DFT results

(011̄2) surface of InF₃, ligand transfer F* + TiCl4 → Cl* + TiFCl3, which hands Cl to a top In atom (originally bonded to 6 F; already with 1 Cl in place of as many F), 1.17 nm² cell by r²SCAN+rVV10 -> d_Cl-In (new bond, product) 2.46 angstrom